{"formula": "orthorhombic Zn2CaSi2", "sg": "Imm2, #44", "xc": "DFT-LDA", "density of states within about 0.2 eV of the Fermi level [states/eV per atom]": 0.252}
{"formula": "orthorhombic Mo2WNbTa2", "sg": "Cmm2, #35", "case": "(010)-oriented surface, 4.6 Å thin film", "xc": "r2SCAN+D3(BJ)", "density of states within about 0.2 eV of the Fermi level [states/eV per atom]": 1.177}
{"formula": "trigonal Pd2Rh", "sg": "P-3m1, #164", "xc": "GGA-PBEsol", "density of states within about 0.2 eV of the Fermi level [states/eV per atom]": 1.879, "mean Fermi velocity [10⁵ m/s]": 3.010}
{"formula": "polar lithium osmate", "case": "(11-20)-oriented surface, 10.1 Å thin film", "xc": "GGA-PBEsol", "density of states within about 0.2 eV of the Fermi level [states/eV per atom]": 0.454}
{"formula": "TaSe2", "sg": "P63/mmc", "case": "sheet, 2 layers", "xc": "optB88-vdW", "density of states within about 0.2 eV of the Fermi level [states/eV per atom]": 0.831}
{"formula": "tetragonal CuSnO2", "sg": "P4mm, #99", "xc": "r2SCAN+D3(BJ)", "density of states within about 0.2 eV of the Fermi level [states/eV per atom]": 0.360, "mean Fermi velocity [10⁵ m/s]": 3.860}
{"formula": "trigonal CSi3", "sg": "P3m1, #156", "case": "(11-20)-oriented surface, 8.5 Å thin film", "xc": "GGA-PBEsol", "density of states within about 0.2 eV of the Fermi level [states/eV per atom]": 0.190}
{"formula": "orthorhombic platinum monosilicide", "xc": "GGA-PBEsol", "density of states within about 0.2 eV of the Fermi level [states/eV per atom]": 0.234}
{"formula": "PbSc2", "case": "(10-10) slab, thickness ≈ 9 Å, Hf substituted for the outermost Sc", "xc": "GGA-PBE", "density of states within about 0.2 eV of the Fermi level [states/eV per atom]": 1.560}
{"formula": "tetragonal Zn2CuAg", "sg": "P4/mmm, #123", "case": "(110)-oriented surface, 8.5 Å thin film", "xc": "PBE+D3", "remark": "doubtful", "density of states within about 0.2 eV of the Fermi level [states/eV per atom]": 0.328}
{"formula": "NaCl-type yttrium monosulphide", "case": "(001)-oriented surface, 16.6 Å thin film", "xc": "GGA-PBE", "density of states within about 0.2 eV of the Fermi level [states/eV per atom]": 0.408}
{"formula": "cubic elemental rhodium", "sg": "Fm-3m, #225", "xc": "GGA-PBEsol", "density of states within about 0.2 eV of the Fermi level [states/eV per atom]": 1.281, "mean Fermi velocity [10⁵ m/s]": 6.162}